compound; symmetry; case; method; E_vac − E_VBM [eV]
In4GaP4As(100) slab; Imm2, #44; 4.1 Å slab; PBEsol; 5.17
Te2As2Se; R-3m, #166; isolated sheet, 3-layer; HSE03; 4.93
AgBSe2; -; isolated sheet; PBEsol; 5.54
Rb2SbF5; Cmcm; (001) surface, 16.9 Å film; LDA; 6.58
CaSnO3; -; slab cut parallel to the (110) plane, thickness t ≈ 12 Å (ordered-cell indices); MS1; 5.74
NbTeI3; P2/c; sheet, 1 layer; vdW-DF3-opt1; 5.35
SrCu2Se2; P-3m1; (11-20) surface, 4.1 Å film; r2SCAN; 3.82
GaBNP; -; isolated sheet; r2SCAN; 5.54